Simulation summary

Within r2SCAN, the (11-20) face of Hg₂Se₃Te₂Zn₃ (space group R3m) (6.3 Å film) is found to have a surface energy of 0.24 J/m^2.
Within HSE06, the (110) face of CoH₆Rb₃ (space group Fm-3m) (11.9 Å film) is found to have a z_max − z_min of the slab's atomic positions of 10.89 Å and a smallest interatomic separation of 1.537 Å.
Substitutional As on the Ge site in Co₆Ge₂Si (space group P-62m) (1 in 6) was studied in r2SCAN+rVV10 (remark: doubtful: it includes the strain energy of another functional's geometry), where its energy of substitution equals 0.14 eV.
BV₂ (space group P-3m1) was studied in LDA, where its D(E) averaged from about 0.4 eV below to about 0.4 eV above EF equals 0.787 states/eV per atom.
Within PBEsol, the (110) face of AsN₂S₂Y₆ (space group C2/m) (5.3 Å film) is found to have a D(E) averaged from about 0.2 eV below to about 0.2 eV above EF of 0.942 states/eV per atom.
Within r2SCAN, a neutral missing Bi atom in BiLaO₃ (space group P2₁/c) (40-atom cell) is found to have a theoretical largest energy gap near the Fermi level of 1.434 eV and a theoretical ε(lowest unoccupied) − ε(highest occupied) of 0.598 eV.
A neutral missing O atom in NOZr₆ (space group R-3) (32-atom cell, from the pure elements) was studied in BLYP (remark: doubtful: it includes the strain energy of another functional's geometry), where its E_f equals 5.76 eV.
A (0001) thin film of hafnium disilicide (about 11 Å thick, with V for the outermost Hf) was studied in HSE06, where its D(E) averaged from about 0.2 eV below to about 0.2 eV above EF equals 0.259 states/eV per atom, its spin polarization P close to the Fermi level equals -22.38 % and its maximum site-projected spin moment equals 1.818 Bohr magnetons.
Substitutional In on the Pt site in platinum pernitride (space group Pa-3) (1 in 16) was studied in r2SCAN, where its cell length a equals 4.844 Å, its average nearest-neighbor distance at the 6-coordinate dopant site equals 2.185 Å and its ΔV/V (per-atom volumes) equals 1.500 %.
AlCoIrTa (space group P4mm) was studied in r2SCAN, where its D(E) averaged from about 0.4 eV below to about 0.4 eV above EF equals 0.582 states/eV per atom.
Within HISS, the (100) surface of Si7C (space group I-42m) (5.2 Å film) is found to have an E_vac − E_CBM of 4.10 eV.
Within LDA, a two-dimensional crystal of Hf₂S₄Se₂Ta (space group C2/m) (3 layers) is found to have a D(E) averaged from about 0.2 eV below to about 0.2 eV above EF of 0.345 states/eV per atom.
The (11-20) face of MgSSe₂Zn₂ (space group P3m1) (4.0 Å film) was studied in HSEsol, where its theoretical electronic band gap equals 3.60 eV.
Within r2SCAN, MgMo₂Ni₃ (space group P4/mmm) is found to have a mean atomic volume of 13.1 Å3/atom.
Within rev-vdW-DF2, Mg₂Pd₄Sc₃ (space group P-3m1) (remark: doubtful: it includes the strain energy of another functional's geometry) is found to have a ΔEf of -0.72 eV per atom.
The (11-20) face of MoV₆ (space group R-3) (16.7 Å film) was studied in HSE06, where its theoretical electronic band gap equals 0.00 eV.
Within LDA, Cu6InO8 (space group Fm-3m) (remark: doubtful: it includes the strain energy of another functional's geometry) is found to have a ΔEf of -0.93 eV per atom.
Au₂BaS₂Se₂Si (space group P2₁2₁2) was studied in PBEsol, where its optical transition energy (median) equals 4.666 eV.
The (010) face of Ag₅F₆ (space group C2/m) (14.6 Å film) was studied in r2SCAN, where its electron work function equals 5.73 eV.
The (110) surface of VRhSb (space group F-43m) (4.2 Å film) was studied in PBEsol, where its maximum site-projected spin moment equals 1.075 Bohr magnetons.
Substitutional Li on the Hg site (site 3 of 3) in Cd₂Hg₃Te₇Zn₂ (space group P1) (1 in 6) was studied in r2SCAN, where its theoretical largest energy gap near the Fermi level equals 0.762 eV and its theoretical ε(lowest unoccupied) − ε(highest occupied) equals 0.000 eV.
Within r2SCAN, P substituting for S (site 4 of 5) in Cd4Hg3S5Se2 (space group Cm) (1 in 15) is found to have a cell length a of 7.303 Å, a unit-cell edge length b of 4.216 Å, a unit-cell parameter c of 24.28 Å, an average nearest-neighbor distance at the 4-coordinate dopant site of 2.466 Å and a ΔV/V (per-atom volumes) of -0.183 %.
Substitutional Pt on the Ag site (next to 2 Ag, 4 Al and 6 Zn) in Ag₃Al₂Zn₄ (space group C2/m) (1 in 12) was studied in PET-MAD-S 1.6 (machine-learned potential), where its energy of substitution equals -1.79 eV.
Within r2SCAN+rVV10, a neutral Ti antisite on the Ba site (site 1 of 2) in Ba₃MnO₉Ti₂ (space group P-3m1) (45-atom cell, from the pure elements) (remark: doubtful: the cell's symmetry or starting geometry may have kept it from a lower structure) is found to have an E_f of 4.36 eV.
Within r2SCAN+rVV10, Ca₂Cl₂NiO₁₀Te₄ (space group P-1) is found to have a maximum site-projected spin moment of 1.650 Bohr magnetons.
AlInZr₄ (space group Amm2) was studied in AM05 (remark: doubtful: it includes the strain energy of another functional's geometry), where its energy of mixing ΔE_mix (reference states: Zr₂In and Zr₂Al, both in space group P63/mmc) equals 9.308 meV/atom.
The (010) face of CP₂Sc₄ (space group Pbam) (5.2 Å film) was studied in PBEsol, where its electron work function equals 3.12 eV.
A neutral S interstitial in Y6As5S (space group C2/m) (36-atom cell) was studied in LDA (VWN), where its D(E) averaged from about 0.4 eV below to about 0.4 eV above EF equals 0.166 states/eV per atom.
The (100) face of Al₄MgY (space group Immm) (11.2 Å film) was studied in HSE06, where its electron work function equals 4.08 eV.
A two-dimensional crystal of Bi₅SbSe₃Te₆ (space group Cm) (2 layers) was studied in r2SCAN+D4 (remark: doubtful), where its E_vac − E_CBM equals 4.79 eV.
Within PBEsol, the (001) face of RhSn₄ (space group I4₁/acd) (17.4 Å film) is found to have an electron work function of 4.30 eV.
Ge substituting for Si in MgLaRhSi2 (space group I-4m2) (1 in 10) was studied in r2SCAN, where its D(E) averaged from about 0.4 eV below to about 0.4 eV above EF equals 0.456 states/eV per atom.